Computed values

Compound	Symmetry	Case	Theory	Remark	Result
alpha-quartz SiO2	P3_221	Al-N pair (Al_{Si}–N_{O}), charge state 0, C1 symmetry	PBEsol at r²SCAN's lattice	-	interatomic distance d_Al–O from the defect Al, averaged over 3 adjacent O atoms 1.712 Å; d(N–Si) at the defect 1.753 Å
gaseous In(CF3)	-	name: (trifluoromethyl)indium	ωB97M-V//ωB97X-D3(BJ)	not checked against measurements	vertical ionization energy 8.76 eV; adiabatic ionisation energy 8.11 eV; vertical electron affinity 0.68 eV; adiabatic EA 0.76 eV; VDE of the anion 0.81 eV
diamond (C)	-	substitutional O, charge -1, spin 1/2, about Cs symmetry, nucleus: C with 4 C at 1.47 to 1.55 Å, 1.47 Å from the atom with the most spin, mean of 2 alike	r²SCAN on HSE06 geometries	in a test radical the isotropic part was over 25% off the all-electron value	¹³C Fermi contact term a -24.5 MHz; b(¹³C) (where A∥ = a + 2b) 1.06 MHz
the reaction H2* → 2 H* on Ni/Si-terminated NiSi(111)	-	-	harmonic transition-state theory on optB88-vdW//rev-vdW-DF2	the same calculation in rev-vdW-DF2 missed its lab check on barriers	200 °C forward rate constant, log10(k/s⁻¹) 7.1; 300 °C forward rate constant, log10(k/s⁻¹) 7.5; 400 °C forward rate constant, log10(k/s⁻¹) 7.7; log10 of the reverse rate coefficient in s⁻¹ per surface site at 300 °C, for unit coverages of the reacting species 1.5; log10 γ at 300 °C, γ = reaction probability per gas-surface collision -3.3
β-Ga2O3	C2/m	Cu on the Ga site, charge +1, spin 3/2, on the Ga site with 6 O at a mean 2.00 Å, about Cs symmetry, nucleus: Ga with 4 O at 1.82 to 1.89 Å, 3.4 Å from the atom with the most spin, mean of 2 alike	r²SCAN on HSE06 geometries	-	⁶⁹Ga quadrupole coupling constant 24.0 MHz; ∫(ρ↑ − ρ↓) dV over the atom's Voronoi cell -0.002 electrons
Si dangling bond (two Si and one O back bonds) near the interface of HfO2 on Si(001) with a SiO2 interlayer	-	0.6 Å into the Si from interface 1, the upper (001) face of Si against SiO2, total charge 0, reaction: Si• + NH3 → Si-NH2 + H	r²SCAN + harmonic transition-state theory	one path at one site in one model; the bonds that change differ from those named; the released atom ends up bonded, not free; may include a change elsewhere in the stack; the products have a lower arrangement; only H's modes are counted; no tunnelling; not checked against measurements	reverse H/D kinetic isotope effect at 125 °C 2.6; reverse H/D kinetic isotope effect at 400 °C 1.9
GaP	F-43m	Sn substituting for P at the (111) coherent twin boundary, rotation-type twin, total supercell charge -1	r²SCAN (VASP)	-	Bader charge of Sn at the site nearest the fault plane -0.1 e; closest tin–gallium contact at the position nearest the plane of the fault 2.502 Å; Sn off-site displacement (site nearest the fault plane) 0.01 Å; Q_Bader(Sn), far from the fault -0.1 e; shortest nearest-neighbour distance d(Sn–Ga) at a site remote from the fault 2.500 Å; Sn off-site displacement (far from the fault plane) 0.00 Å
As-doped wurtzite AlN (4.17% anion substitution)	-	Al48N46As2 cell at its equilibrium lattice parameters	r²SCAN+rVV10	-	ECN of Al 3.9; average length of bonds to Al 1.901 Å; ECN of N 4.0; average length of bonds to N 1.898 Å; ECN of As 4.5; average length of bonds to As 2.312 Å
ion-pair process e⁻ + BH2(CO) → [BH2]⁻ + [CO]⁺ + e⁻ (gas phase)	-	-	B2GP-PLYP-D3(BJ)//ωB97X-D3(BJ)	not checked against measurements; a ground state's spin is unsure	thermodynamic threshold energy at 0 K 16.09 eV
β-Si3N4	-	P-H pair (P_{Si}–H_{i}), net spin moment: 0 μB for charge +2, 1 μB for charge +1, metastable defect configuration for charge +2	r2SCAN	a lower electronic state was found; it has rearranged away from the named sites; one charge is never the lowest (negative U); the pair isn't bound at some charges; one vibration describes it poorly; from an extrapolated curve; such values missed their lab check	Huang–Rhys factor S for relaxation in charge state +1 from the geometry of charge state +2 40
fcc Cu(100) after random deposition of 7.8 Ti atoms per nm² and a subsequent anneal	-	average of 2 samples, 102 Å² surface supercell	r2SCAN	not checked against measurements; the added atoms have clustered	fraction of reflected electrons with conserved in-plane wavevector 0.16; share of reflected electrons that change band 0.00
adsorbed Mo(CH3NCH2) on β-phase Mo2N(001) with a mixed Mo–N termination	-	-	rev-vdW-DF2	this method missed its lab check	energy of formation from Mo(s), CH4(g), NH3(g) and H2(g) 2.67 eV
gas-phase dissociative ionization e⁻ + ZnCl2(PMe3) → ZnCl2⁺ + PMe3 + 2 e⁻	-	-	ωB97M-V//ωB97X-D3(BJ)	not checked against measurements	thermodynamic threshold energy at 0 K 12.74 eV
non-crystalline InGaZnO4	-	In atom (bonded to 5 O; 3.91 Å from the defect) at an O vacancy holding two H (charge +2; as one H on metal and a hydroxyl; the missing O was bonded to 1 In, 1 Ga and 1 Zn; nearest metals Zn at 1.9 Å, Ga at 2.0 Å, In at 2.5 Å, Ga at 2.7 Å and Ga at 3.1 Å)	r2SCAN	such values missed their lab check, which had only other elements; a learned potential made the glass	QCC C_Q for In-115 267 MHz; quadrupolar asymmetry parameter ηQ 0.22
pair of neutral Rh and Sb atoms in vacuum	-	pair energy minus the sum of the isolated-atom energies, lowest state found	scalar-relativistic Hartree-Fock	not checked against measurements	interatomic potential at 1.4 Å 48.89 eV; interatomic potential at 1.5 Å 32.04 eV; interatomic potential at 1.6 Å 20.94 eV; interatomic potential at 1.8 Å 8.584 eV; interatomic potential at 2 Å 3.396 eV; interatomic potential at 2.2 Å 1.071 eV
amorphous In-Ga-Zn-O (In:Ga:Zn = 1:3:6)	-	O vacancy (charge +1; the missing O was bonded to 1 Ga and 3 Zn; nearest metals Zn at 1.7 Å, Zn at 1.9 Å, Zn at 2.2 Å, Zn at 2.9 Å and Ga at 2.9 Å)	HSE06	not checked against measurements; a learned potential made the glass	excess energy over the mean of the next higher and next lower charge states (positive means never the ground state) 0.93 eV
gas-phase reaction Zr(NEtMe)(OMe)3 → Zr(OMe)3 + NEtMe	-	-	PBE0-D3(BJ)	-	Zr-N bond distance to the departing ligand in the reactant complex 2.056 Å; total WMBO to the leaving ligand 0.92; relaxed force constant of the bond that breaks 278 N/m; q_Bader(LG), reactant (LG = leaving group) -0.59 e; vertical electronic dissociation energy (unrelaxed fragments) 379 kJ/mol
N-decorated O vacancy near the interface of amorphous Al2O3 on amorphous InGaZn4O7	-	1.0 Å deep in a-InGaZn4O7, measured from interface 1	r2SCAN	one site in one model; a lower structure may be missing; not checked against measurements	DFT reaction energy of passivation against N2 molecules, EF at mid-gap in amorphous InGaZn4O7 (negative values exothermic) 1.56 eV; ΔE_pass for NH3 → passivated defect + 3/2 H2, EF at midgap of a-InGaZn4O7 (negative = exothermic) 2.55 eV
aqueous conversion of [Ga(C6H4NO2)(H2O)4]²⁺ (octahedral, singlet, ligand bound by 1 carboxyl O and 1 ring N) to [Ga(C6H5NO2)(OH)(H2O)4]²⁺ (octahedral, singlet, ligand bound by 1 carboxyl O, protonated at ring N)	-	balanced by liquid water; ligand, in any protonation state: picolinate	r²SCAN-D4/SMD//B3LYP-D4 with no outer waters	not checked against measurements	ΔG⦵ at 25 °C 15.5 kJ/mol
aqueous-phase scission of the silicon–oxygen bond in Si(OSiH3)F2-OSiH3 (a molecular model for SiO2) by H2SO4	-	associative reaction path, 1 M etchant as a preformed complex, 3 added explicit waters	ωB97M-V/C-PCM//B3LYP-D4	this method missed its lab check	ΔG(separated reactants → reactant complex) at 25 °C 34.9 kJ/mol; G(TS1) − G(separated reactants) for Si–O formation at 25 °C 56.7 kJ/mol; relative Gibbs energy of intermediate 1 (adduct, 25 °C, separated reactants = 0) 53.5 kJ/mol; second-intermediate free energy referenced to the free reactants (adduct, 25 °C) 72.0 kJ/mol; ΔG(separated reactants → product complex) at 25 °C 50.3 kJ/mol
gas-phase dissociative electron attachment e⁻ + SnCpMe3 → SnCpMe2⁻ (rearranged) + CH3	-	-	B2GP-PLYP-D3(BJ)//ωB97X-D3(BJ)	not checked against measurements	thermodynamic threshold energy at 0 K 0.73 eV
gaseous SiMeI2	-	name: diiodo(methyl)silicon	ωB97M-V without VV10//ωB97X-D3(BJ)	-	magnitude of the dipole moment 1.74 D
amorphous InGaO_x (In/Ga = 1/2)	-	O atom (neighbours Ga at 1.96 Å (which has 4 O), Ga at 2.01 Å (5 O), In at 2.14 Å (6 O), In at 2.48 Å (6 O); 2.43 Å from the defect) at an O vacancy (charge +1; the missing O was bonded to 3 Ga; nearest metals Ga at 1.6 Å, Ga at 1.9 Å, Ga at 2.2 Å, In at 3.2 Å and Ga at 3.7 Å)	LAK on r²SCAN geometries	a learned potential made the glass; this form is never the stable one in HSE06	s-orbital spin population in the atom's PAW sphere 0.007 electrons; np↑ − np↓ within the atomic PAW sphere 0.042 electrons
amorphous In-Ga-Zn-O (In:Ga:Zn = 1:1:2)	-	O atom (bonded to 2 In and 1 Zn; 3.23 Å from the defect) at an O vacancy holding one H (charge +1; as H on metal; the missing O was bonded to 1 In and 2 Zn; nearest metals Zn at 1.8 Å, Zn at 1.9 Å, In at 2.8 Å, Zn at 2.8 Å and Zn at 3.3 Å)	LAK on r²SCAN geometries	such values missed their lab check; a learned potential made the glass	electric quadrupole coupling constant C_Q of the O-17 nucleus 4.31 MHz
periclase (MgO)	-	Ni on the Mg site, neutral charge state, spin magnetic moment 2 μB	PBEsol	-	nearest-neighbor Ni–O distance (6 O atoms) 2.11 Å; Ni–O bond-stretching force constant (6 nearest O neighbours) 2.0 eV/Å²
interstitial Sn in amorphous Ta2N	-	relaxation started from the biggest holes in the network, averaged over sites	r2SCAN	a learned potential made the glass	net atomic charge of Sn from Bader analysis, saddle point of the easiest hop -0.58 e; QTAIM atomic volume of Sn at the saddle point of the hop with the smallest migration barrier 21.4 Å^3; magnetic moment of Sn at the easiest hop's saddle 0.0 μB; d_min(Sn–X), X = any atom, at the lowest-energy-barrier saddle point 2.51 Å
RuSi(210) surface	Pm-3m	outer planes as cut: Si/Ru/Si/Ru at depths of 0.0/0.7/1.3/2.0 Å	optB88-vdW//rev-vdW-DF2	not checked against measurements	work function Φ 4.78 eV
dimer-reconstructed clean (100) surface of silicon, p(2×2) with buckled dimers	-	etch step (*Si)2(*SiCl)SiCl → the surface without it + SiCl2(g) (SiCl2 leaving, with its neighbour's Cl; once the site has reacted with 1 Cl2), 1.18 nm^2 surface supercell	r²SCAN+rVV10	this method missed its lab check on barriers; for the first to leave a perfect terrace; it's only for a move to another site; the saddle may be that of another motion	barrier height 3.48 eV; backward barrier from the adsorbed product state 0.85 eV; effective barrier including desorption, defined as the largest rise from any state to a later state 5.37 eV
alpha-Al2O3	R-3c	C-vacancy pair (C_{O}–V_{O}), charge +1, spin 1/2, about C1 symmetry, nucleus: Al with 5 O at 1.84 to 2.06 Å and 1 C at 2.08 Å, 2.08 Å from the atom with the most spin	DD-PBE0 on HSE06 geometries	-	²⁷Al quadrupolar coupling constant -6.23 MHz; ∫(ρ↑ − ρ↓) dV over the atom's Voronoi cell 0.044 electrons
short-circuited Pt(111)/ZrO2(001)/Pt(111) capacitor with a polar Pca2_1 film	-	monodomain ferroelectric 8 cation layers thick, fcc Pt strained to be commensurate with it, sharp interfaces, zero of polarization at cubic fluorite	TASK on r²SCAN+rVV10 geometries	the same calculation in HSE06 missed its lab check; the electrode is strained by up to 5.3%; an electrode reconstructed	n-type Schottky barrier with polarisation pointing away from the interface 3.05 eV; n-type SBH (polarization into the interface) 3.16 eV; hole Schottky barrier height with polarization pointing away from the interface 2.04 eV; Schottky barrier for holes ΦBp (P toward the contact) 1.93 eV
CH3CCC(CH3)O adsorbed on Al/Ni-terminated NiAl(110)	-	-	rev-vdW-DF2	-	d(C_ads–Ni_surf), shortest 1.96 Å; d(C_ads–Al_surf), shortest 2.08 Å; d(O_ads–Al_surf), shortest 1.89 Å; longest C-C bond length in the adsorbate 1.53 Å; r(C–O) within the adsorbate 1.30 Å
SiI2N(C(CH3)(NCH3))(CH3)* → SiIN(C(CH3)(NCH3))(CH3)* + I* on the Si-terminated IrSi(011) surface (b < a < c)	-	-	harmonic transition-state theory on optB88-vdW//rev-vdW-DF2	the same calculation in rev-vdW-DF2 missed its lab check on barriers; no saddle, as the path falls straight to the products	200 °C forward rate constant, log10(k/s⁻¹) 10.3; 300 °C forward rate constant, log10(k/s⁻¹) 10.5; 400 °C forward rate constant, log10(k/s⁻¹) 10.8; log10 of the reverse rate coefficient in s⁻¹ per surface site at 300 °C, for unit coverages of the reacting species 4.0